When S on O's site in α-quartz SiO2 [P3221] (charge +1, spin 1/2, about C1 symmetry) is calculated with HSE, the net spin magnetization summed over all O sites is 0.17 electrons, the net spin magnetization summed over all S sites is 0.83 electrons and the net spin magnetization summed over all Si sites is -0.01 electrons. We ran r2SCAN on HSE06 geometries on a silicon–vacancy defect pair (SiZn–VZn) in zinc oxide (charge +2, spin 1, about Cs symmetry) and found that its net spin magnetization summed over all O sites is 1.83 electrons, its net spin magnetization summed over all Si sites is 0.00 electrons and its net spin magnetization summed over all Zn sites is 0.17 electrons. When interstitial Zr in monoclinic ZrO2 [P21/c] (charge -1, spin 1/2, about C1 symmetry) is calculated with HSE, the net spin magnetization summed over all O sites is 0.25 electrons and the net spin magnetization summed over all Zr sites is 0.75 electrons. We ran PBEsol on HSE06 geometries on a vacant oxygen site (VO) in rutile titanium dioxide [P42/mnm] (charge +1, spin 1/2, about Cs symmetry) (remark: the defect's images may have set the spin's place; its structure isn't quite that of the measured centre) and found that its net spin magnetization summed over all O sites is 0.04 electrons and its net spin magnetization summed over all Ti sites is 0.96 electrons.